Computed values

Co diffusion along the Σ7(321)[-111] STGB in fcc Cu
functional: RPBE
remark: the same calculation in r2SCAN missed its lab check
diffusion activation energy along [-111], including any defect formation: 1.01 eV
diffusion activation energy along [1-45], including any defect formation: 1.01 eV
activation energy in the easiest direction minus the bulk value: -0.83 eV
activation energy in the easiest direction minus the bulk value, plus the segregation energy: -0.83 eV

Be diffusion along the Σ11 (113)[1-10] symmetric tilt grain boundary in fcc Rh
functional: RPBE
remark: the same calculation in r2SCAN missed its lab check
diffusion activation energy along [1-10], including any defect formation: 2.26 eV
diffusion activation energy along [33-2], including any defect formation: 2.60 eV
activation energy in the easiest direction minus the bulk value: -0.52 eV
activation energy in the easiest direction minus the bulk value, plus the segregation energy: -0.74 eV